glassy Ga–O (40 at.% Ga and 60 at.% O), point defect B$_\text{Ga}$, site-averaged by DFT-HSE06 (remark: this method failed its lab check; a learned potential made the glass; the carrier often lies away from the defect) -> transition level above valence band (+1/0) 0.89 eV, transition level below conduction band (+1/0) 2.86 eV